Pt16S15Sn16 in R3, No. 146, temperature: 600, grain: 50; Boltzmann equation in r2SCAN; mean lattice thermal conductivity at 600 K by the Boltzmann equation in r2SCAN 2.57 W/(m K); lattice thermal conductivity in its worst direction at 600 K by the Boltzmann equation in r2SCAN 2.37 W/(m K); ratio of the best direction's lattice thermal conductivity to the worst's at 600 K by the Boltzmann equation in r2SCAN 1.26; mean width of the phonons, as a share of their frequency, at 600 K by the Boltzmann equation in r2SCAN 1.14 %; share of the lattice thermal conductivity that is tunnelling between modes at 600 K by the Boltzmann equation in r2SCAN 7.64 %; mean lattice thermal conductivity in grains of 50 nm at 600 K by the Boltzmann equation in r2SCAN 1.21 W/(m K)
AlSb, temperature: 600; Boltzmann equation in r2SCAN+rVV10; mean lattice thermal conductivity at 600 K by the Boltzmann equation in r2SCAN 22.90 W/(m K); lattice thermal conductivity in its worst direction at 600 K by the Boltzmann equation in r2SCAN 22.90 W/(m K); ratio of the best direction's lattice thermal conductivity to the worst's at 600 K by the Boltzmann equation in r2SCAN 1.00; mean width of the phonons, as a share of their frequency, at 600 K by the Boltzmann equation in r2SCAN 0.62 %; share of the lattice thermal conductivity that is tunnelling between modes at 600 K by the Boltzmann equation in r2SCAN 0.78 %